Computed values

crystal; case; functional; remark; result
α-cristobalite SiO2(101) with 4.9 single silanols per nm²; etch step (*O)SiF(CH3)2 + HCl(g) → *OH + SiClF(CH3)2(g) (HCl breaking the last Si-O back bond), 1.63 nm² cell; HSE06-D3(BJ)//r2SCAN+rVV10; r2SCAN+rVV10 missed its lab check on barriers; "barrier height ΔE‡ above the adsorbed pre-reaction complex 1.25 eV; barrier height relative to the separated reactants 0.84 eV; reverse activation energy relative to the adsorbed products 0.88 eV"
bromine-passivated Ge(100)-2×1 surface with one bromine atom on each dimer atom; etch step (*Ge)2(*GeBr)GeBr + Br2(g) → (*Ge)2GeBr2 + *GeBr2 (Br2 breaking the Ge-Ge dimer bond), periodic slab with a lateral area of 1.28 nm²; RPBE//r2SCAN+rVV10; "r2SCAN+rVV10 missed its lab check on barriers; a lower path may exist"; "barrier height ΔE‡ above the adsorbed pre-reaction complex 1.53 eV; barrier height relative to the separated reactants 1.66 eV; energy barrier for the reverse reaction 0.56 eV"